Calculations on the asymmetric 82° grain boundary (-1 3 -2)/(-1 0 1) in C54 TiSi2 (with a the shortest axis and c the longest) with PBEsol + Landauer transport (remark: the same calculation in r2SCAN missed its lab check on pure metals' clean boundaries; a lower structure may exist; a form of nearly equal energy has another resistance) yield a Sharvin-corrected specific resistance of 2.01 fΩ m², a mean probability of electron backscattering into the (-1 3 -2) grain for incidence from that grain of 55.6 %, a mean probability of electron backscattering into the (-1 0 1) grain for incidence from that grain of 56.7 % and a Landauer conductance divided by cross-sectional area of 0.2792 ×10¹⁵ S/m².

With LAK + Landauer transport, we obtain for the Σ9 (110) twist grain boundary in bcc W (remark: the same calculation in r2SCAN missed its lab check) a Sharvin-corrected specific resistance of 2.30 fΩ m², an average electron reflection coefficient of 61.7 % and a Landauer conductance divided by cross-sectional area of 0.2678 ×10¹⁵ S/m².

Calculations on the Σ55 (9-52)[11-2] symmetric tilt grain boundary in fcc Ir with PBEsol + Landauer transport (remark: the same calculation in r2SCAN missed its lab check) yield a Sharvin-corrected specific resistance of 0.603 fΩ m², an average electron reflection coefficient of 55.2 % and a Landauer conductance divided by cross-sectional area of 0.9162 ×10¹⁵ S/m².

Calculations on the bcc Mo(110)/B (12.5 atoms/nm²)/bcc Mo(110) interface (listed in order from bottom to top, close-packed rows aligned in plane) with PBEsol + Landauer transport (remark: the same calculation in r2SCAN missed its lab check on sharp joins of pure metals; an idealized interface) yield a Sharvin-corrected specific resistance of 1.67 fΩ m², an average electron reflection coefficient of 66.6 % and a Landauer conductance divided by cross-sectional area of 0.3989 ×10¹⁵ S/m².

With r2SCAN + Landauer transport, we obtain for the fcc Rh(111)/H (12.4 atoms/nm²)/fcc Rh(111) interface (stack given from the bottom upwards, close-packed rows parallel, two leads in alignment) (remark: this method missed its lab check on sharp joins of pure metals; an idealized interface; it has moments that may be an artifact) a Sharvin-corrected specific resistance of 0.0950 fΩ m², an average electron reflection coefficient of 17.1 % and a Landauer conductance divided by cross-sectional area of 1.801 ×10¹⁵ S/m².

Calculations on the Σ33 (118)[1-10] symmetric tilt grain boundary in fcc Cu with PBEsol + Landauer transport (remark: the same calculation in r2SCAN missed its lab check; may include another fault beside the boundary; a lower structure may exist; may depend on the cell's size) yield a Sharvin-corrected specific resistance of 0.109 fΩ m², an average electron reflection coefficient of 10.9 % and a Landauer conductance divided by cross-sectional area of 1.002 ×10¹⁵ S/m².

With LAK + Landauer transport, we obtain for the Σ13 (52-70)[0001] symmetric tilt grain boundary in hcp Ru (remark: the same calculation in r2SCAN missed its lab check) a Sharvin-corrected specific resistance of 0.709 fΩ m², an average electron reflection coefficient of 50.9 % and a Landauer conductance divided by cross-sectional area of 0.7179 ×10¹⁵ S/m².

Calculations on the Σ3 (110) twist grain boundary in CsCl-type NiAl with PBEsol + Landauer transport (remark: the same calculation in r2SCAN missed its lab check on pure metals' clean boundaries) yield a Sharvin-corrected specific resistance of 0.443 fΩ m², an average electron reflection coefficient of 31.4 % and a Landauer conductance divided by cross-sectional area of 0.7086 ×10¹⁵ S/m².